Benchmark for UOCl (P4/nmm)

### Density
| source | value | notes |
|---|---|---|
| r²SCAN+U | 8.49 g/cm³ | calculated |
| measured | 8.78 g/cm³ | tetragonal |

### Formation energy
| source | value | notes |
|---|---|---|
| r²SCAN+U | -2.963 eV/atom | calculated |
| measured | -833.9 kJ/mol, or -2.881 eV/atom | formation enthalpy, 298.15 K, solution calorimetry |